We ran r2SCAN+rVV10 on a Cu(111)/KTaO3(110) stack (remark: this method failed a lab check: a work of adhesion's change between two substrates) and found that its work of separation (WoS) is 0.83 J m⁻², its W_adh (upper limit 2 × metal surface energy) is 0.83 J m⁻² and its contact angle is 123 deg.